{"formula": "a Si vacancy near the interface of SiO2 on 4H-SiC(11-20)", "case": "5.3 Å into the 4H-SiC from interface 1, at a site bonded to 4 C", "xc": "r2SCAN meta-GGA", "remark": "one site in one model; the defect moves or rebonds away from this site; the same calculation in HSE06 missed its lab check", "thermodynamic charge-state transition energy (+2/+1) measured from the valence band top of 4H-SiC [eV]": 0.90, "thermodynamic charge-state transition energy (+1/-1) measured from the valence band top of 4H-SiC [eV]": 1.38}